{"formula": "antiperovskite CdNi3N", "xc": "r2SCAN", "volumetric mass density [g/cm³]": 9.04, "formation energy ΔEcp relative to the most competing phases [meV atom⁻¹]": -84, "cohesive energy [eV per atom]": 4.04, "N(EF) [per eV per atom]": 0.50}
{"formula": "BaGd2CuO5", "sg": "Pnma", "xc": "r2SCAN", "volumetric mass density [g/cm³]": 7.77, "formation energy ΔEcp relative to the most competing phases [meV atom⁻¹]": -13, "cohesive energy [eV per atom]": 6.04}
{"formula": "Sr4Nb3O10", "sg": "P21/c", "xc": "r²SCAN+rVV10", "volumetric mass density [g/cm³]": 5.66, "formation energy ΔEcp relative to the most competing phases [meV atom⁻¹]": 7, "cohesive energy [eV per atom]": 6.47, "N(EF) [per eV per atom]": 0.27}
{"formula": "monoclinic Ta3ZrC4", "sg": "C2/m", "xc": "r2SCAN", "volumetric mass density [g/cm³]": 12.29, "formation energy ΔEcp relative to the most competing phases [meV atom⁻¹]": 2, "cohesive energy [eV per atom]": 8.29, "N(EF) [per eV per atom]": 0.29}
{"formula": "CuSn12Si16P3", "sg": "P1", "xc": "r2SCAN", "volumetric mass density [g/cm³]": 4.27, "formation energy ΔEcp relative to the most competing phases [meV atom⁻¹]": 179, "cohesive energy [eV per atom]": 3.87}
{"formula": "VO2(M1)", "sg": "P21/c", "xc": "r²SCAN+U", "volumetric mass density [g/cm³]": 4.64, "experiment": "density = 4.654 g/cm³"}
{"formula": "BaZn2O3", "sg": "Cmc21", "xc": "r2SCAN", "volumetric mass density [g/cm³]": 5.85, "formation energy ΔEcp relative to the most competing phases [meV atom⁻¹]": 8, "cohesive energy [eV per atom]": 4.27}
{"formula": "triclinic CdRbGeAs2", "sg": "P-1", "xc": "r2SCAN", "volumetric mass density [g/cm³]": 4.96, "formation energy ΔEcp relative to the most competing phases [meV atom⁻¹]": -29, "cohesive energy [eV per atom]": 2.69}
{"formula": "orthorhombic AlPd2Sr", "sg": "Pmmn", "xc": "r2SCAN", "volumetric mass density [g/cm³]": 6.16, "formation energy ΔEcp relative to the most competing phases [meV atom⁻¹]": 9, "cohesive energy [eV per atom]": 4.18, "N(EF) [per eV per atom]": 0.32}
{"formula": "tetragonal MoPa2", "sg": "I4/mmm", "xc": "r2SCAN", "volumetric mass density [g/cm³]": 14.61, "formation energy ΔEcp relative to the most competing phases [meV atom⁻¹]": -4, "cohesive energy [eV per atom]": 6.13, "N(EF) [per eV per atom]": 1.29}
{"formula": "cubic HfSiO4", "sg": "F-43m", "xc": "r2SCAN", "volumetric mass density [g/cm³]": 3.26, "formation energy ΔEcp relative to the most competing phases [meV atom⁻¹]": 222, "cohesive energy [eV per atom]": 6.96, "experiment": "HfSiO4 (hafnon, zircon type, I41/amd): density = 7 g/cm³"}
{"formula": "monoclinic IrLa2Ge2", "sg": "C2/m", "xc": "r2SCAN", "volumetric mass density [g/cm³]": 8.56, "formation energy ΔEcp relative to the most competing phases [meV atom⁻¹]": 19, "cohesive energy [eV per atom]": 5.48, "N(EF) [per eV per atom]": 0.65}
{"formula": "orthorhombic NiFe2B", "sg": "Pnma", "xc": "r2SCAN", "volumetric mass density [g/cm³]": 7.70, "formation energy ΔEcp relative to the most competing phases [meV atom⁻¹]": 72, "cohesive energy [eV per atom]": 5.19, "N(EF) [per eV per atom]": 0.50}
{"formula": "rhombohedral Al2Ni7Mg2Pr", "sg": "R-3m", "xc": "r2SCAN", "volumetric mass density [g/cm³]": 6.40, "formation energy ΔEcp relative to the most competing phases [meV atom⁻¹]": 77, "N(EF) [per eV per atom]": 0.68}
{"formula": "rhombohedral Rb2NaSO6H3", "sg": "R3", "case": "no spin", "xc": "r2SCAN", "volumetric mass density [g/cm³]": 3.51, "cohesive energy [eV per atom]": 3.56}
{"formula": "LiCd2GaS4", "sg": "I-42m", "xc": "r²SCAN+rVV10", "volumetric mass density [g/cm³]": 3.99, "formation energy ΔEcp relative to the most competing phases [meV atom⁻¹]": 5, "cohesive energy [eV per atom]": 3.43}
{"formula": "orthorhombic Nb5Ge4", "sg": "Pnma", "xc": "r2SCAN", "volumetric mass density [g/cm³]": 8.32, "formation energy ΔEcp relative to the most competing phases [meV atom⁻¹]": 49, "cohesive energy [eV per atom]": 5.75, "N(EF) [per eV per atom]": 0.57}
{"formula": "orthorhombic NbTe5", "sg": "Cmcm", "xc": "r²SCAN+D4", "volumetric mass density [g/cm³]": 6.18, "formation energy ΔEcp relative to the most competing phases [meV atom⁻¹]": 59, "N(EF) [per eV per atom]": 0.39}
{"formula": "monoclinic Cd2HgO3", "sg": "C2/m", "xc": "r2SCAN", "volumetric mass density [g/cm³]": 8.89, "formation energy ΔEcp relative to the most competing phases [meV atom⁻¹]": 6, "cohesive energy [eV per atom]": 2.84}
{"formula": "Sm3Pt8Ge3", "sg": "C2/m", "xc": "r2SCAN", "volumetric mass density [g/cm³]": 14.26, "formation energy ΔEcp relative to the most competing phases [meV atom⁻¹]": 36, "N(EF) [per eV per atom]": 0.36}
{"formula": "monoclinic NbMg2N3", "sg": "P21/c", "xc": "r2SCAN", "volumetric mass density [g/cm³]": 4.83, "formation energy ΔEcp relative to the most competing phases [meV atom⁻¹]": 12, "cohesive energy [eV per atom]": 5.27}
{"formula": "Pb3UO6", "sg": "Pnma", "xc": "r2SCAN", "volumetric mass density [g/cm³]": 9.00, "formation energy ΔEcp relative to the most competing phases [meV atom⁻¹]": -17, "cohesive energy [eV per atom]": 5.21}
{"formula": "β-ZnC2O4", "xc": "r²SCAN+rVV10", "volumetric mass density [g/cm³]": 3.62, "formation energy ΔEcp relative to the most competing phases [meV atom⁻¹]": 85, "cohesive energy [eV per atom]": 5.44}
{"formula": "L21 VFe2Si", "xc": "r2SCAN", "volumetric mass density [g/cm³]": 7.10, "formation energy ΔEcp relative to the most competing phases [meV atom⁻¹]": -20, "cohesive energy [eV per atom]": 5.03, "N(EF) [per eV per atom]": 0.36}